Computed values

Within r²SCAN, an ordered alloy with Sn on 1 of 32 Si sites in Si (Fd-3m) (neutral Si31Sn cell of symmetry I-43m) (remark: good to about 1 Å³) is found to have a misfit volume per Sn solute atom with respect to the pure host of 12.0 Å³.